Mo3Fe3Sn2 (Amm2, orthorhombic), ε_[001] = -2.4%, uniaxial
functional: PBEsol
net spin moment: 0.87 μB per atom

InSbSe3, two-dimensional structure
functional: PBE
me*: 0.15 m₀

AgCuFeO2 (Pnma, orthorhombic)
functional: r2SCAN
largest atomic spin magnetic moment: 3.850 μ_B

Ti2CuAl3 (Cm, monoclinic), biaxially strained by +0.75% in the (010) plane
functional: PBE
average DOS within approximately ±0.2 eV of the Fermi level: 0.755 states/eV per atom

HfSn2S5Se, two-dimensional structure, ε_biax = -1.2% in plane
functional: PBE
electron affinity χ: 5.42 eV

LiCr2InF8 (I422, tetragonal), biaxially strained by -2.4% in the (001) plane
functional: LDA+U
largest atomic spin magnetic moment: 3.764 μ_B

TiO2 (P42/nmc, tetragonal)
functional: GW (G0W0 from PBE)
calculated electronic band gap: 3.80 eV
experiment: TiO2 (phase not stated): band gap = 3.0 eV (298 K)

HfZrO4 (P-4m2, tetragonal), biaxially strained by +1% in the (001) plane
functional: PBEsol
lowest Γ-point phonon frequency excluding acoustic modes (imaginary reported as negative): 72.49 cm-1
average ε∞: 5.378

VSnS4 (P3m1, trigonal)
functional: MACE-MPA-0+D3(BJ) (machine-learned potential)
elastic stiffness c44: 5.44 GPa

Hf3SnO8 (P-4m2, tetragonal)
functional: PBE0@PBE
calculated minimum direct band gap: 4.688 eV

Ta2SnS6 (C2/m)
functional: rev-vdW-DF2
average DOS within approximately ±0.2 eV of the Fermi level: 0.267 states/eV per atom

Cs2LaLuS4 (C2/m)
functional: MACE-MPA-0 (machine-learned potential)
atomic volume: 30.5 Å³ per atom

Cd4HgSe2Te3 (Imm2, orthorhombic), biaxially strained by -1% in the (100) plane
functional: r2SCAN
ΔE vs. the undeformed cell: 1.416 meV atom⁻¹
average in-plane stress (σxx + σyy)/2 (tensile > 0): -0.685 GPa

TaReSe3Te (P3m1, trigonal)
functional: PET-OMat-S (machine-learned potential)
remark: doubtful: it includes the strain energy of another functional's geometry
formation enthalpy: -0.32 eV/atom

NaLiIn2Se4 (C2221, orthorhombic)
functional: r2SCAN
atomic volume: 29.7 Å³ per atom

GeZrN2 (P-6m2, hexagonal)
functional: PET-OMat-S (machine-learned potential)
lowest Γ-point phonon frequency excluding acoustic modes (imaginary reported as negative): -217.9 cm-1

cinnabar HgTe
functional: r2SCAN+D4
remark: doubtful: it includes the strain energy of another functional's geometry
formation enthalpy: -0.14 eV/atom
experiment: HgTe (F-43m): formation enthalpy = -7.6 kcal/mol, or -0.165 eV/atom (298 K)

AlTaO4 (Cmc21), on the lattice of ScTaO4
functional: LDA
calculated electronic band gap: 3.43 eV

W2MoGeSi5 (Cm, monoclinic), biaxially strained by +3% in the (001) plane
functional: r2SCAN
atomic volume: 14.4 Å³ per atom

SnPtS4 (P2/m), -2.25% biaxial strain in the (001) plane, other dimensions held
functional: MACE-MPA-0+D3(BJ) (machine-learned potential)
remark: without LO-TO splitting
highest optical phonon frequency at Γ: 336 cm-1

CdCuO2 (P-4m2, tetragonal)
functional: PBEsol
lowest Γ-point phonon frequency excluding acoustic modes (imaginary reported as negative): 137.1 cm-1

Mn2FePtCu4 (Pmm2, orthorhombic)
functional: PBEsol
formation enthalpy: 0.06 eV/atom

TlAlSb2 (P-4m2, tetragonal), keeping the InAlSb2 lattice
functional: PBE
lowest Γ-point phonon frequency excluding acoustic modes (imaginary reported as negative): 30.64 cm-1

Pb2SnHfO6 (P4/mmm, tetragonal)
functional: PBEsol
formation enthalpy: -2.03 eV/atom